Simulation summary

Pt4AlGa7 (P-43m)
functional: PBEsol
remark: doubtful
mean density of states in a window of roughly ±0.4 eV centred on EF: 0.339 states/eV per atom

rocksalt zirconium(III) nitride (Fm-3m)
functional: r2SCAN+rVV10
mean density of states in a window of roughly ±0.4 eV centred on EF: 0.313 states/eV per atom

MoP2 (Cmc21), Si substituting for P (4-fold site), 1 in 24
functional: PBE
mean density of states in a window of roughly ±0.4 eV centred on EF: 0.212 states/eV per atom

B27 titanium monosilicide, neutral Ti vacancy defect, 32-atom simulation cell
functional: r2SCAN
mean density of states in a window of roughly ±0.4 eV centred on EF: 0.455 states/eV per atom

MgCuAg (Imma)
functional: LDA (VWN)
mean density of states in a window of roughly ±0.4 eV centred on EF: 0.377 states/eV per atom

TaSiC2 (P3m1), neutral Si-on-Ta antisite (site 3 of 3), 36-atom simulation cell
functional: PBE
mean density of states in a window of roughly ±0.4 eV centred on EF: 0.286 states/eV per atom

NiCuSb2 (P-3m1), Al on the Ni site, dopant: Al, 11.1%
functional: LDA
mean density of states in a window of roughly ±0.4 eV centred on EF: 0.396 states/eV per atom

CuO (P42/mmc), neutral Cu vacancy, 32-atom cell
functional: PBE+U
mean density of states in a window of roughly ±0.4 eV centred on EF: 0.500 states/eV per atom

TiZrS2Se2 (P-3m1)
functional: LDA
mean density of states in a window of roughly ±0.4 eV centred on EF: 0.365 states/eV per atom

HfTiN2 (P4/mmm), neutral Hf vacancy defect, 32-atom simulation cell
functional: PBE
mean density of states in a window of roughly ±0.4 eV centred on EF: 0.383 states/eV per atom

cubic Laves phase TaCo2, Zr on the Ta site, site fraction 1/8
functional: rSCAN
mean density of states in a window of roughly ±0.4 eV centred on EF: 1.025 states/eV per atom
spin polarisation near the Fermi level: 1.35 %
maximum local spin moment: 1.386 μ_B

damiaoite (PtIn2), Al on the In site, site fraction 1/16
functional: PBE
mean density of states in a window of roughly ±0.4 eV centred on EF: 0.430 states/eV per atom